DFT results

Q: What does r2SCAN on HSE06 geometries give for an aluminum–oxygen divacancy in theta-aluminum(III) oxide (#12) (charge 0, spin 1/2, on the Al site with 4 O at a mean 1.77 Å and the O site with 3 Al at a mean 1.83 Å, about Cs symmetry, nucleus: Al with 4 O at 1.73 to 1.80 Å, 3.21 Å from the atom with the most spin) (remark: the sign means little, as η is near 1)?
A: The quadrupole coupling eQVzz/h of ²⁷Al is -5.10 MHz.